Simulation summary

crystal	space group	theory	remark	formation enthalpy [eV atom⁻¹]	observed
TiPt4Al3	P4/mmm	r2SCAN+SOC	-	-0.97	-
NbVRu2	P4/mmm	DFT (PBEsol)	-	-0.16	-
TiPdZnAl	F-43m	r2SCAN meta-GGA	-	-0.54	-
Al3P2As	P-4m2	r2SCAN meta-GGA	-	-0.70	-
ZnC2N2S2	C2/m	vdW-DF-C09	doubtful: it includes the strain energy of another functional's geometry	0.06	-
V2Fe	Fmmm	PET-OMat-S (machine-learned potential)	-	-0.08	-
Sc2In2S	R-3m	optPBE-vdW	-	-0.95	-
Al4PAs3	C2/m	PET-OMat-S (machine-learned potential)	-	-0.23	-
SrAgRhH6	F-43m	MS2	-	-0.30	-
Sc4S	R-3m	HSE06 hybrid DFT	-	-0.77	-
Pb4HgSTe4	R3m	DFT-LDA	-	-0.33	-
TaGa	Cmcm	r2SCAN+rVV10	-	-0.28	-
RbScTe2	R-3m	PET-OMat-S (machine-learned potential)	-	-1.24	-
Cd2HgSeTe2	C2	r2SCAN meta-GGA	-	-0.42	-
CaI2	P-62m	r2SCAN meta-GGA	-	-1.84	CaI2 (P-3m1): formation enthalpy -533 kJ/mol (298 K)
Zn4GaSn	Pmmm	SG4	-	0.06	-
VRuCoSi3	R3m	r2SCAN meta-GGA	-	-0.33	-
KGeAs	P3m1	r2SCAN meta-GGA	-	-0.39	-
ScAl2CNO	R-3m	SevenNet-l3i5+D3(BJ) (machine-learned potential)	-	-1.69	-
hR24-WB3	-	r2SCAN meta-GGA	-	-0.31	-
In3AsSb2	I-4m2	PET-MAD-S 1.6 (machine-learned potential)	-	-0.27	-
Li2GeSe3	Imm2	BLYP	-	-0.86	-
BaSrSc2Te6	Cm	DFT-LDA	doubtful: it includes the strain energy of another functional's geometry	-1.21	-
FeIr2Rh2	Cm	HSE06 hybrid DFT	not the ground state	-0.16	-
LiCaAs	P4/nmm	MS-B86bl	-	-0.72	-
ScPO4	P21/c	DFT (PBEsol)	-	-2.63	-
BaMgCu2Si2	P-3m1	r2SCAN+SOC	-	-0.29	-
InGa2Sb3	Imm2	AM05	-	-0.11	-
Mg2CdZnTe3Se	Pmm2	r2SCAN meta-GGA	-	-0.86	-
Ag2GaBO4	I-4	r2SCAN meta-GGA	-	-1.48	-
Na2InSbBr6	R3	rev-vdW-DF2	doubtful: it includes the strain energy of another functional's geometry	-1.22	-
LaCo2Ga	R-3m	MACE-MPA-0 (machine-learned potential)	doubtful: it relaxed to a cell whose proportions differ from the given one's by over 8%	-0.33	-